First-principles data

| formula | space group | system | functional | remark | result |
|---|---|---|---|---|---|
| an isolated pair of neutral Rb and Au atoms | - | lowest electronic state found, relative to the separate atoms | scalar-relativistic r²SCAN | not checked against measurements | interaction potential at an internuclear distance of 1.4 Å 41.93 eV; interaction potential at an internuclear distance of 1.5 Å 27.15 eV; interaction potential at an internuclear distance of 1.6 Å 17.41 eV; interaction potential at an internuclear distance of 1.8 Å 6.617 eV; interaction potential at an internuclear distance of 2 Å 1.674 eV; interaction potential at an internuclear distance of 2.2 Å -0.720 eV |
| NH₃ on amorphous SiO₂ with 4.1 Si-CH₃ groups/nm² | - | coverage 0.69 per nm², intact | rev-vdW-DF2//r²SCAN+rVV10 | not checked against measurements; one small patch, and a learned potential made the glass | adsorption energy, defined as E(adsorbate/surface) − E(surface) − E(free adsorbate) -0.36 eV |
| amorphous Al₂O₃/amorphous InGaZnO₄ heterostructure | - | O vacancy (charge 0; 6.4 Å into the amorphous InGaZnO4 from the interface; nearest its centre are In at 1.8 Å, Zn at 1.9 Å and In at 2.0 Å) in a stack | PBEsol on HSE06 geometries | atoms' shifts narrowly missed their lab check; one small model of the interface | defect-induced O 1s XPS binding energy shift in the initial-state approximation, averaged over 2 atoms located 2.6 Å from the center of the defect 0.33 eV; initial-state contribution to the defect-induced O 1s binding-energy shift of an atom 2.9 Å from the defect's center 0.19 eV; initial-state contribution to the defect-induced O 1s binding-energy shift of an atom 3.2 Å from the defect's center 0.15 eV; initial-state contribution to the defect-induced O 1s binding-energy shift of an atom 3.5 Å from the defect's center 0.28 eV; initial-state contribution to the defect-induced Ga 2p binding-energy shift of an atom 3.5 Å from the defect's center 0.22 eV; initial-state contribution to the defect-induced Ga 2p binding-energy shift of an atom 3.6 Å from the defect's center 0.12 eV |
| beta-silicon nitride | P6₃/m | C-H pair (C(Si)–Hᵢ), net spin 0 μB at charge +1 and 1 μB at charge 0 | r2SCAN meta-GGA | one charge is never the lowest (negative U); one vibration describes it poorly; such barriers missed their lab check, and real ones can be far lower | height of the crossing point above the initial-state minimum in the configuration coordinate diagram, electron capture at q = +1 2.48 eV; electron capture barrier from Marcus theory (initial charge state +1) 0.59 eV; classical hole-capture energy barrier from the crossing of the configuration-coordinate curves, initial charge 0 0.66 eV; Marcus barrier height for hole trapping at the defect with charge 0 0.33 eV |
| InGaZnO4 | P2/m | interstitial H next to interstitial O, with its cations ordered, net spin 1 μB at charge +2 and 0 μB at charge +1, in a metastable form at charge +1 | r²SCAN + one-dimensional multiphonon theory with HSE06 coupling | the pair isn't bound at some charges; one vibration describes it poorly; one charge would lose its carrier to a band; other routes probably dominate; such values missed their lab check badly, and real capture can be far faster | direct multiphonon electron capture cross-section at 300 K, charge state +2 2.1e-21 cm² |
| a-Al₂O₃ with an OH site density of 7.2 sites/nm² | - | inhibitor layer of HCOOH (bound by HCOOH + OH* → CHO2* + H2O), 1.11 nm² cell | r²SCAN+rVV10 | this method missed its lab check on layers' densities and losses; one patch of a glass that a learned potential made; sensitive to the site; the slab has a lower form | reaction energy per added molecule from 0 to 0.9 per nm² -0.70 eV; reaction energy per added molecule from 0.9 to 1.8 per nm² -0.77 eV; reaction energy per added molecule from 1.8 to 2.7 per nm² -0.08 eV; reaction energy per added molecule from 2.7 to 3.6 per nm² -0.38 eV; reaction energy per added molecule from 3.6 to 4.5 per nm² -0.07 eV; reaction energy per added molecule from 4.5 to 5.4 per nm² 0.41 eV |
| wurtzite AlN co-doped with Mg (25% of cation sites) and Ta (12.5% of cation sites) | - | (0001) film at -1% biaxial strain, one quasi-random Al30Mg12Ta6N48 cell | DFT-LDA | not checked against measurements | static dielectric constant perpendicular to c at fixed strain 9.18; ε_33^S (static) 11.52 |
| organosilicate glass (SiCOH) with CH3/Si = 1 (Si₂₂C₂₂O₃₃H₆₆ model) | - | one He atom, at one cell's bottleneck, centred 1.64 Å from the nearest atom of the undisturbed glass, closest contact He to H 2.29 Å | PBE0-D3(BJ) on r²SCAN+rVV10 geometries | not checked against measurements; the glass is a bond-switching model; the top is approximate, as no saddle converged | E_a for permeation (highest transition state on the easiest route through the glass vs. the free gas) 0.07 eV; E_a for diffusion (highest transition state on the easiest route through the glass vs. the most stable site) 0.12 eV |
| unsupported 6-cation-layer HfO₂ (001) slab cleaved from the tetragonal P42/nmc phase | - | indexed on a 3.6 × 3.6 × 5.2 Å cell, with 2 HF taken up on each face per 25 Å² cell | LDA on r²SCAN+rVV10 geometries | not checked against measurements; it may have no barrier to the lower form; sensitive to the arrangement of H; only metastable | magnitude of the vacuum potential step across the slab 0.01 eV |
| wurtzite ZnO | P63mc | Cu on Zn's site next to a vacancy of Zn, charge +1, spin 2, about C1 symmetry, nucleus: O with 3 Zn at 2.00 to 2.02 Å, 3.87 Å from the atom with the most spin | r²SCAN on HSE06 geometries | the ground state is unsure; sensitive to the k-mesh; in a test radical the isotropic part was over 25% off the all-electron value | isotropic ¹⁷O HFCC -18.3 MHz; axial component of the ¹⁷O hyperfine tensor, (A∥ − A_iso)/2 -22.1 MHz |
| gaseous AlMe(hfac) | - | name: (hexafluoroacetylacetonato)(methyl)aluminium | r²SCAN-D4//ωB97X-D3(BJ) | not checked against measurements | vertical IP 7.37 eV; adiabatic ionization energy 7.02 eV; vertical electron affinity 0.75 eV |
| Cl on P's site in free-standing monolayer phosphorene | - | - | dielectric-dependent range-separated hybrid r²SCAN | such values missed their lab check | acceptor level (0/-1) above E_v 1.93 eV; acceptor level (0/-1) below E_c 0.22 eV; absolute (0/-1) transition level (vacuum level = 0) -3.83 eV |